B$_{2}$CoFe$_{2}$Pt in Fmm2; MACE-MPA-0 (machine-learned potential); volume: 9.8 Å³/atom
ordered GeTe$_{0.5}$Se$_{0.5}$ in Pmc2$_{1}$; HSE06; calculated band gap: 0.78 eV
O$_{8}$PbSi$_{2}$Sn in Pmmm, with the lattice vectors of SnGeSi$_{2}$O$_{8}$; r2SCAN+rVV10; hole mass (harmonic mean over directions): 1.302 m_e
CrGe$_{2}$S$_{3}$ in Immm, +2.4% [001] uniaxial strain, lateral dimensions fixed; SevenNet-l3i5 (machine-learned potential) (remark: doubtful: it relaxed to a cell whose proportions differ from the given one's by over 8%); energy relative to the unstrained cell: 2.167 meV/atom; uniaxial stress, positive in tension: 1.507 GPa